First-principles data

clean TiN(100), ZrCl4 adsorbed on a full inhibitor layer of butanethiol (bound by BuSH → C4H9S* + ½ H2; 5.6 per nm²), 1.78 nm² cell; r2SCAN+rVV10 (remark: the reference layer relaxed to a lower form); shortest distance from the molecule's Zr to an inhibitor's H 2.93 Å; Δz of the precursor's Zr from the undisturbed layer's top heavy atom, positive above it 3.4 Å; Bader net charge of the adsorbate 0.00 e